Calculated properties

With r2SCAN+rVV10, we obtain for the reaction Hf(NMe2)4 → HfC8H24N4(H)* (in which the surface's O-H bond parts, with what it took from the surface in brackets; Hf(NMe2)4 = tetrakis(dimethylamido)hafnium) at a full inhibitor layer of FC6H4NH2 (bound by FC6H4NH2 + OH* → C6H5NF* + H2O; 3.3 per nm²) on amorphous HfO2 with 6.7 OH per nm² (1.19 nm² cell) (remark: one patch of a glass that a learned potential made) a reacting N–H bond distance at the saddle point of 1.34 Å and a reacting O–H bond distance at the saddle point of 1.21 Å.